bare Ru(0001) surface, reaction SiMe3Cl → SiC2H6* + CH3* + Cl* (SiMe3Cl = chlorotrimethylsilane), in-plane cell area 1.01 nm²
functional: r2SCAN+rVV10
Si-Cl distance at the transition state (a bond that the reaction breaks): 2.42 Å
lower bound on the transition state's imaginary frequency: 165 cm-1

ZrC (Fm-3m), slip by 1/2[1-10] on (110)
functional: RPBE on r2SCAN geometries
remark: not checked against measurements
unstable stacking fault energy (relaxed only along the normal): 1962 mJ/m²

polar orthorhombic (Pca21) HfO2 with Ca on 3.12% of the cation sites and compensating vacancies on 1.56% of the O sites, (001) film at -2% biaxial strain, one quasi-random Hf31CaO63 cell, uniform polarization reversal with oxygen crossing the cation planes, through Pbcm
functional: HSE06 on r2SCAN+rVV10 geometries
calculated band gap (at the transition state): 4.82 eV

bixbyite In2O3, vacancy–carbon complex (V_O–C_O), charge 0, atom: O with 4 In at 2.14 to 2.28 Å, 2.6 Å from the defect
functional: DFT (r2SCAN)
Bader charge of O (ground state): -1.27 e
change in the Bader charge of O (from the perfect crystal): 0.02 e

gaseous MnOF, name: fluorooxomanganese
functional: ωB97M-V without VV10//ωB97X-D3(BJ)
remark: spin-contaminated
dipole moment: 0.04 D

pristine Cu(111), C atom (bonded to 2 O and C) of intact adsorbed EtCOOH, surface coverage 1.14 nm⁻²
functional: RPBE ΔSCF on r2SCAN+rVV10 geometries
remark: its lab check passed, but had no case like this
core-level C 1s binding energy (from the Fermi level, calibrated to one measured line): 287.54 eV

freestanding anatase-phase (I41/amd) TiO2 nanosheet with (112) faces and 6 cation layers, under -2% biaxial strain, clean surfaces
functional: r2SCAN+rVV10
remark: not checked against measurements
spacing between cation layers 1 and 2 (counted from the surface, mean of both faces): 2.336 Å
spacing between cation layers 2 and 3 (counted from the surface, mean of both faces): 2.373 Å
spacing between cation layers 3 and 4 (counted from the surface, mean of both faces): 2.369 Å

polar orthorhombic (Pca21) HfO2 with Al on 6.25% of the cation sites and compensating vacancies on 1.56% of the O sites, (001) film at -1% biaxial strain, one quasi-random Hf30Al2O63 cell, uniform polarization reversal with the polar and spacer layers swapping roles
functional: r2SCAN+rVV10
volume per cation site (at the transition state): 32.40 Å³
calculated band gap (at the transition state): 4.45 eV

reaction 1.321 TaSi2(s) + TaCl5(g) → 0.4643 Ta5Si3(s) + 5/4 SiCl4(g)
functional: optB88-vdW//rev-vdW-DF2
remark: this method missed its lab check, putting depositions too far uphill
electronic reaction energy: -0.13 eV
reaction free energy with each gas at 1 bar (200 °C): -0.20 eV
reaction free energy with each gas at 1 bar (300 °C): -0.21 eV
reaction free energy with each gas at 1 bar (400 °C): -0.22 eV

AlN(0001), with NH2 on three in four of the top Al atoms and NH3 on the rest, carrying the product of N-H* + Mo(NtBu)2(NMe2)2 → N-Mo(NtBu)2(NMe2)* + HNMe2, H2 adsorbed, in-plane cell area 1.00 nm²
functional: ωB97M-V//r2SCAN+rVV10
remark: not checked against measurements; the polar slab has an unscreened field; the precursor's own reaction is doubtful
molecular adsorption energy (negative if bound): -0.14 eV

the reaction CH3NH2* → CH3NH* + H* on W(110)
functional: harmonic transition-state theory on RPBE//rev-vdW-DF2
log10 of the forward rate constant in s⁻¹ (200 °C): 3.9
log10 of the forward rate constant in s⁻¹ (300 °C): 5.5
log10 of the forward rate constant in s⁻¹ (400 °C): 6.6
log10 of the backward rate constant in s⁻¹ (300 °C, per site at unit coverages): -0.9
log10 of the reaction probability per collision from the gas (300 °C): -5.1

Ir4Si5 (P21/m), r2SCAN structure, axes b < a < c
functional: LAK + Boltzmann transport with a constant mean free path
remark: not checked against measurements
transverse orbital magnetoresistance Δρ/ρ (averaged over three axes, with field times mean free path at 100 T nm): 1.1 %
transverse orbital magnetoresistance Δρ/ρ (averaged over three axes, with field times mean free path at 1000 T nm): 32 %
longitudinal orbital magnetoresistance Δρ/ρ (averaged over three axes, with field times mean free path at 100 T nm): 0.33 %
longitudinal orbital magnetoresistance Δρ/ρ (averaged over three axes, with field times mean free path at 1000 T nm): 8.8 %

Sb-doped Si3Ge (P-4m2, 1.5×10²¹ cm⁻³, 12.5% of Ge sites substituted), ordered alloy, neutral dopants in a periodic supercell, undoped r2SCAN lattice parameters, without SOC
functional: LAK on r2SCAN geometries
remark: the same calculation in HSE06 missed its lab check; the sampled k-points may miss some valleys
Fermi level above the valence band edge: 1.371 eV
optical effective mass of the electrons: 0.468 m_e
unscreened plasma energy: 2.11 eV

gas-phase reaction Ru(C2H5)Cp(CO)2 + Si(OH)(CH3)(OSiH3)2 → Ru(OSi(CH3)(OSiH3)2)Cp(CO)2 + C2H6, second reactant: a molecular model of a silanol beside a methyl; surface modeled: a low-k organosilicate
functional: ωB97M-V//ωB97X-D3(BJ)
Eckart tunneling factor at the highest transition state (100 °C): 2.4
Eckart tunneling factor at the highest transition state (200 °C): 1.7
Eckart tunneling factor at the highest transition state (300 °C): 1.4
Eckart tunneling factor at the highest transition state (400 °C): 1.3

Si(NH2)3-N(SiH3)2 + HF reaction in water (Si–N bond breaking, silicon nitride cluster model), 3 extra explicit H2O, [etchant] = 1 M, associative alternative to the lowest pathway found
functional: PBE0-D3(BJ)/SMD//B3LYP-D4
remark: this method missed its lab check; ωB97M-V's Si-N barriers are far below those from measured etch rates
Gibbs energy barrier at 25 °C (largest rise from the reactants or any minimum reached first): 79.3 kJ/mol

Ir(CH2CHCH2)2 on the Al/Ir-terminated (110) surface of IrAl
functional: rev-vdW-DF2
remark: a bond is so stretched that an adsorbate may be little more than its pieces; some starts fell apart, so it may be short-lived
longest Ir-C bond length within the adsorbate: 2.19 Å

the gas-phase dissociation GaH2(NH3) → GaH2 + NH3
functional: r2SCAN-D4//ωB97X-D3(BJ)
remark: not checked against measurements
bond dissociation energy at 0 K: 0.76 eV

bare Si(100), with buckled dimers (p(2×2)), C atom (bonded to H and 2 C; one of 3 alike) of intact adsorbed pyridine, coverage 0.85 per nm²
functional: HSE06 ΔSCF on r2SCAN+rVV10 geometries
remark: less sure, as electrons probably drifted into a level that the hole pulls down
core-level C 1s binding energy (from the vacuum level of the adsorbate-free surface, calibrated to one measured line): 290.67 eV

zinc-blende GeSi, silicon-site vacancy, an ordered alloy, charge +1, spin 1/2, about C3v symmetry, nucleus: Si with 4 Ge at 2.40 to 2.43 Å, 5.95 Å from the atom with the most spin, mean of 3 alike
functional: PBEsol on HSE06 geometries
remark: sensitive to the k-mesh
net spin on the atom (in its Voronoi cell): 0.022 electrons

cubic Al (Fm-3m), cleavage through a sheet of P on Al sites in the (111) plane, Γ_P = 3.63 nm⁻² (1 per 4 primitive 2D cells), cell charge q = 0, cleavage between atomic planes spaced by 2.30 Å, pre-cleavage state with P in the host
functional: DFT (r2SCAN)
Bader charge of P: -1.76 e
shortest P-Al distance: 2.789 Å
expansion normal to the sheet: -0.10 Å

a-SiO2 (4.1 OH/nm²), reaction O-H* + Ru(EtCp)(NC4H4) → O-Ru(EtCp)* + pyrrole (Ru(EtCp)(NC4H4) = (ethylcyclopentadienyl)(pyrrolyl)ruthenium) at a full inhibitor layer of acetic acid (bound by AcOH + OH* → C2H3O2* + H2O; 3.4 per nm²), in-plane cell area 1.45 nm²
functional: rev-vdW-DF2//r2SCAN+rVV10
remark: not checked against measurements; one patch of a glass that a learned potential made; the slab has a lower form
reaction energy (from the separated reactants to the adsorbed products): 0.67 eV

BuSH adsorbed on bare Ir(111), coverage 0.98 × 10¹⁴ cm⁻², molecular state
functional: r2SCAN+rVV10
remark: this method missed its lab check
adsorption energy (negative if bound): -1.95 eV

PdF2 (Pbca)
functional: optB88-vdW//rev-vdW-DF2
remark: not checked against measurements; counts from a falsely ferromagnetic state of an element; open d shells are described poorly without a U
harmonic free energy of formation at 200 °C (from solid Pd and F2 gas at 1 bar): -0.986 eV/atom
harmonic free energy of formation at 300 °C (from solid Pd and F2 gas at 1 bar): -0.934 eV/atom
harmonic free energy of formation at 400 °C (from solid Pd and F2 gas at 1 bar): -0.883 eV/atom

amorphous oxide with a metal composition of In:Ga:Zn = 4:1:1, O atom (neighbours Zn at 1.99 Å (which has 3 O), In at 2.15 Å (6 O), In at 2.17 Å (6 O); 2.88 Å from the defect) at interstitial H (charge -1; as H on metal; nearest metals Zn at 1.6 Å, In at 1.8 Å, In at 3.0 Å, Ga at 3.2 Å and In at 3.2 Å)
functional: HSE06 on r2SCAN geometries
remark: such values missed their lab check; a learned potential made the glass; usually not the lowest form at this charge
quadrupole coupling C_Q of ¹⁷O: 2.78 MHz
field-gradient asymmetry η: 0.68